First-principles data

MACE-MPA-0 (machine-learned potential) run on HfNiSi4 (R-3m) finished: C44 = 77.29 GPa